NH3 adsorbed on bare AlN(10-10), coverage 1.08 per nm², intact; RPA@PBEsol//r²SCAN+rVV10 (remark: not checked against measurements); E_slab+ads − E_slab − E_ads,free -1.75 eV
IrH(PF3)4(ads) on IrAl(110) with Al/Ir termination; r²SCAN+rVV10//rev-vdW-DF2 (remark: the same calculation in rev-vdW-DF2 missed its lab check); chemisorption or physisorption energy (negative if bound) -0.71 eV; energy of formation from Ir(s), HF(g), PH3(g) and H2(g) -9.34 eV